Calculated properties

ordered Si0.5Ge0.5 (0 0 1) (space group Pmma, no. 51), 22.4 Å slab, dangling bonds saturated with H by PBE => nucleus-to-nucleus film thickness excluding hydrogen atoms 20.88 Å, minimum pair distance r_min (H atoms omitted) 2.388 Å
Si (0 0 1), 8.2 Å slab, dangling bonds saturated with H by r2SCAN => nucleus-to-nucleus film thickness excluding hydrogen atoms 6.743 Å, minimum pair distance r_min (H atoms omitted) 2.341 Å